Simulation summary

1. RbLi2MoBr8 [No. 2]: HSE06 computed smallest valence-to-conduction band separation at the same k-point 0.28 eV
2. ZrNiIrIn [No. 216]: HSE06 computed smallest valence-to-conduction band separation at the same k-point 1.03 eV
3. LaMnSbO [No. 129]: HSE06 computed smallest valence-to-conduction band separation at the same k-point 1.46 eV, computed band gap in the presence of spin-orbit coupling 1.14 eV
4. Tl2Rh2US6 [No. 12]: HSE06 computed smallest valence-to-conduction band separation at the same k-point 1.34 eV
5. CH6N5NaO3 [No. 15]: HSE06 computed smallest valence-to-conduction band separation at the same k-point 5.01 eV, computed band gap in the presence of spin-orbit coupling 5.01 eV
6. RaCoO2Br [No. 63]: HSE06 computed smallest valence-to-conduction band separation at the same k-point 3.70 eV, computed band gap in the presence of spin-orbit coupling 3.70 eV
7. ZnGa2TeSe3 [No. 1]: r²SCAN+rVV10 computed smallest valence-to-conduction band separation at the same k-point 1.73 eV, computed band gap in the presence of spin-orbit coupling 1.62 eV
8. RuC4O4I2 [No. 15]: HSE06 computed smallest valence-to-conduction band separation at the same k-point 3.38 eV, computed band gap in the presence of spin-orbit coupling 3.17 eV, computed direct band gap with SOC 3.19 eV
9. C10H8O8Zn [No. 15]: r²SCAN+rVV10 computed smallest valence-to-conduction band separation at the same k-point 2.26 eV
10. Ca6AsN2I3 [No. 12]: HSE06 computed smallest valence-to-conduction band separation at the same k-point 2.84 eV, computed band gap in the presence of spin-orbit coupling 2.80 eV, computed direct band gap with SOC 2.80 eV
11. TlYCu2F8 [No. 97]: HSE06 computed smallest valence-to-conduction band separation at the same k-point 3.87 eV, computed band gap in the presence of spin-orbit coupling 3.86 eV
12. CdAl2GeO6 [C2/c]: r2SCAN computed smallest valence-to-conduction band separation at the same k-point 2.95 eV